Computed values

BaBeSbH (space group P3m1) / DFT-PBEsol / elastic constant C13 27.98 GPa / elastic constant C33 77.73 GPa / elastic constant C44 42.41 GPa / Poisson's ratio (Hill average) 0.193 / longitudinal speed of sound in a polycrystal 4.349 km/s / transverse speed of sound in a polycrystal 2.682 km/s
K2CaSn2S4 (space group C2/m) / MGGAC / hole mass (harmonic mean over directions) 0.904 m_e
orthorhombic Ag5Si (space group No. 38) / PET-OMat-S (machine-learned potential) / volume 17.2 Å³/atom
orthorhombic MoRhAg (space group No. 44) / PET-OMat-S (machine-learned potential) (remark: without LO-TO splitting) / top optical phonon 213 cm-1
rhombohedral Ag2ZrCl6 (space group No. 148), biaxially strained by +2% in the (0001) plane / M08-SO / calculated band gap 6.98 eV
monoclinic PbCd3Se2Te2 (space group No. 8) / DFT-PBEsol / energy of formation -0.39 eV/atom
cubic Ni4SnSiO8 (space group No. 216) / DFT-PBEsol / bulk modulus 194 GPa
monoclinic Cd4SbAs3Br4 (space group No. 8) / HSE06+D3(BJ) (remark: doubtful: it relaxed to a cell whose proportions differ from the given one's by over 8%) / volume 28.9 Å³/atom
orthorhombic Mn2FeNi (space group No. 25), at p = 4 GPa / DFT-r2SCAN / volume 10.1 Å³/atom
monoclinic KAgCdS2 (space group No. 13) / DFT-r2SCAN / volume 26.5 Å³/atom
tetragonal Zr2MoAu (space group No. 123) / DFT-r2SCAN / lowest optical phonon at the zone centre (negative if imaginary) 101.3 cm⁻¹
monoclinic V4InGa (space group No. 12) / DFT-PBEsol / energy of formation -0.08 eV/atom
rhombohedral TiSn3S7Se (space group No. 160) / DFT-r2SCAN / volume 23.4 Å³/atom
tetragonal K2InH5 (space group No. 123) / MS2 / energy of formation -0.12 eV/atom
ZrTe (space group P-6m2), +2.4% biaxial strain in the (10-10) plane, other dimensions held / mBEEF / density of states within about 0.2 eV of the Fermi level 0.148 states/eV per atom / energy relative to the unstrained cell 19.02 meV/atom / mean in-plane stress, positive in tension 5.221 GPa
tetragonal Sc2MgSi2 (space group No. 127), constrained to the Sc2AlSi2 lattice / DFT-PBEsol / resistivity from phonons at 300 K (in the basal plane) 28.16 μΩ cm / resistivity from phonons at 300 K (along c) 24.56 μΩ cm / electron-phonon coupling constant λ 0.222 / electrons' mean free path at 300 K 9.327 nm
rhombohedral Mg2Zn5S7 (space group No. 160) / DFT-PBEsol / lowest optical phonon at the zone centre (negative if imaginary) 32.67 cm⁻¹ / mean electronic relative permittivity 5.451 / mean lattice thermal conductivity at 300 K 15.69 W/(m K) / lattice thermal conductivity across the c axis at 300 K 18.51 W/(m K) / lattice thermal conductivity along the c axis at 300 K 10.06 W/(m K) / mean lattice thermal conductivity at 300 K with a single isotope of each element 16.57 W/(m K)
La2AgP2O (space group C2/m) / DFT-PBEsol (remark: without LO-TO splitting) / top optical phonon 442 cm-1
SrPbTeO6 (space group P312), +1.5% shear strain between [0001] and [11-20] / DFT-PBEsol / static permittivity 11.1
tetragonal In2GaP2As (space group No. 119), biaxially strained by -1.5% in the (001) plane / GFN1-xTB (tight binding) / energy relative to the unstrained cell 2.805 meV/atom / mean in-plane stress, positive in tension -1.204 GPa
orthorhombic CsHO (space group No. 36), biaxially strained by +1.5% in the (001) plane / DFT-HSE06 / calculated band gap 5.17 eV
monoclinic LuScS2O6ClF (space group No. 6) / DFT-r2SCAN / energy of formation -2.45 eV/atom
rhombohedral MoSTe (space group No. 160), biaxially strained by +2% in the (0001) plane / PBEsol+DMFT / calculated band gap 0.36 eV
monoclinic Zn2Zr3O8 (space group No. 12) / DFT-r2SCAN (remark: without LO-TO splitting) / top optical phonon 668 cm-1